Calculated properties

| Formula | Case | Theory | Remark | ΔG(lower → upper point) at T = 25 °C using the barrier-determining pair from ωB97M-V [kJ/mol] |
|---|---|---|---|---|
| aqueous oxidation of the Si-Si bond of SiF-Si at a corner of a ten-atom cage cut from silicon and capped with H, as on a (111) face (a cluster model of silicon) by HO2⁻ | 3 further explicit waters, etchant at 1 mol/L, multistep oxidation | B3LYP-D4/C-PCM | this method missed its lab check | 56.2 |